First-principles data

We ran PBEsol on the band of the umbrella of CH3 bonded to N (6 modes per cell) at the reacting site after the step Ge-O-H* + Hf(NMe2)4 → Ge-O-Hf(NMe2)3* + HNMe2 (earlier: GeCl4 binds at O-H and loses Cl as HCl, then H2O replaces the grafted group's Cl with OH, releasing HCl (three times)) on hydroxylated α-cristobalite SiO2(101) (single silanols, 4.9 OH/nm²) (1.6 nm² per periodic cell) (remark: not checked against measurements; the product may have lower forms; rough, from few k-points) and found that its I_IR per cell (in-plane, x + y) is 13 km/mol.
When the band of the O-H stretch of OH bonded to Hf (one mode per cell) at the reacting site before the step O-H* + TaCl5 → O-TaCl4* + HCl on OH-covered monoclinic HfO2(-111) (2.3 terminal OH nm⁻², 2.3 bridging OH nm⁻²) (1.3 nm² per periodic cell) is calculated with PBEsol (remark: not checked against measurements; rough, from few k-points), the I_IR per cell (in-plane, x + y) is 10 km/mol.
We ran PBEsol on the band of the bend of SiH bonded to three C (2 modes per cell) at the reacting site before the step H* + H* → H2(g) (at an atom of a step's edge and the lower terrace's nearest (C-H and Si-H); with very narrow terraces) on 4H-SiC(0001) with bilayer steps and hydrogen termination (2.6 nm² per periodic cell) (remark: not checked against measurements; less sure, as it couples to atoms that were held) and found that its IR band intensity per simulation cell (electric field along the surface normal) is 0.1 km/mol.
We ran rev-vdW-DF2 on the band of the Ga-O stretch of OH bonded to Ga (the higher in wavenumber of 2 such; one mode per cell) at the reacting site before the step O-H* + WF6 → O-WF5* + HF on amorphous InGaZnO4 with a surface OH density of 6.9 nm⁻² (1.2 nm² per periodic cell) (remark: not checked against measurements; one small patch, and a learned potential made the glass) and found that its IR band intensity per simulation cell (electric field along the surface normal) is 24 km/mol.
When the band of the Al-O stretch of O bonded to three Al and Hf (mixed with the Al-O stretch of OH bonded to Al; one mode per cell) at the reacting site after the step O-H* + HfCl4 → O-HfCl3* + HCl on hydroxylated (1-102) surface of α-Al2O3 at OH coverages of 4.1 nm⁻² (terminal) and 4.1 nm⁻² (bridging) (1.2 nm² per periodic cell) is calculated with rev-vdW-DF2 (remark: not checked against measurements; the product may have lower forms; less sure, as it couples to atoms that were held), the IR band intensity per simulation cell (electric field along the surface normal) is 82 km/mol.
When the band of the rock of SiH2 bonded to two Si (one mode per cell) at the reacting site before the step H* + H* → H2(g) (with both atoms from the first of two neighbouring top atoms that aren't dimerised (SiH-H and SiH-H); each site atom also has an outer H) on Si(001)-(2×1) surface covered with adsorbed hydrogen (2.4 nm² per periodic cell) is calculated with PBEsol (remark: not checked against measurements; less sure, as it couples to atoms that were held), the IR band intensity per simulation cell (electric field along the surface normal) is 0.0 km/mol.
We ran r2SCAN+rVV10 on the band of the symmetric N-H stretch of NH2 bonded to N and Ru (one mode per cell) at the reacting site after the step N2H4 → NHNH2* + H* (N2H4 dissociates at a bond to H) on pristine Ru(0001) slab (1.0 nm² per periodic cell) (remark: not checked against measurements; the product may have lower forms) and found that its IR band intensity per simulation cell (electric field along the surface normal) is 0.6 km/mol.
We ran rev-vdW-DF2 on the band of the skeletal bend at CH bonded to two C and Ru (the lower in wavenumber of 2 such; 2 modes per cell) at the reacting site after the step RuCp2 → Ru(C5H5)* + C5H5* on pristine Mo(110) slab (1.1 nm² per periodic cell) (remark: not checked against measurements; the product may have lower forms) and found that its IR band intensity per simulation cell (electric field along the surface normal) is 0.0 km/mol.
When the band of the antisymmetric C-H stretch of CH3 bonded to Si (6 modes per cell) at the reacting site after the step O-H* + SiMe3(NMe2) → O-SiMe3* + HNMe2 on Si0.5Ge0.5(100), with OH on each dimer's Si and H on its Ge, on alternate sides of the row (1.2 nm² cell) is calculated with PBEsol (remark: not checked against measurements; one random arrangement of the alloy; the product may have lower forms; rough, from few k-points), the I_IR per cell (in-plane, x + y) is 30 km/mol.
We ran rev-vdW-DF2 on the band of the wag of NH2 bonded to Ga (mixed with the Ga-N stretch of NH2 bonded to Ga; the lower in wavenumber of 2 such; one mode per cell) at the reacting site after the step N-H* + HfCl4 → N-HfCl3* + HCl on GaN(10-10) surface with each top-layer Ga capped by one NH2 and each top-layer N by one H (1.0 nm² per periodic cell) (remark: not checked against measurements; the product may have lower forms; less sure, as it couples to atoms that were held) and found that its IR band intensity per simulation cell (electric field along the surface normal) is 5.8 km/mol.
When the band of the Mo-Ge stretch of Ge bonded to three Ge and Mo (mixed with the motion of the slab's own bonds; one mode per cell) at the reacting site after the step MoO2Cl* → MoO2* + Cl* (earlier: MoO2Cl2 dissociates at its bond to Cl) on clean Ge(100)-p(2×2) with buckled dimers (1.3 nm² per periodic cell) is calculated with rev-vdW-DF2 (remark: not checked against measurements; the product may have lower forms), the IR band intensity per simulation cell (electric field along the surface normal) is 0.0 km/mol.
When the band of the symmetric Ir-O stretch of O bonded to three Ir (one mode per cell) at the reacting site after the step RuO4 → RuO3* + O* on pristine Ir(111) slab (1.0 nm² per periodic cell) is calculated with rev-vdW-DF2 (remark: not checked against measurements; the product may have lower forms), the IR band intensity per simulation cell (electric field along the surface normal) is 1.7 km/mol.